compound, system, theory, remark, result
substitutional N on an O site near the amorphous HfO₂/amorphous InGaZn₄O₇ interface, 2.7 Å into the a-InGaZn₄O₇ from interface 1, HISS, one site in one model; a metastable level in HSE06; the glass itself may hold the carrier; includes a wider rearrangement of the stack; the same calculation in HSE06 missed its lab check, transition level above valence band of amorphous InGaZn4O7 (+2/+1) 2.83 eV
an O vacancy near the interface of amorphous Al2O3 on amorphous InGaZn4O7, "3.8 Å into the amorphous InGaZn4O7 from interface 2, at a site bonded to 1 Ga + 1 In + 1 Zn", TASK, one site in one model; the glass itself may hold the carrier; the defect moves or rebonds away from this site; a nearby site is lower; a lower state of another sort isn't counted; not converged with the cell's size; a lower structure may be missing; the same calculation in HSE06 missed its lab check, transition level above valence band of amorphous InGaZn4O7 (+2/0) 0.84 eV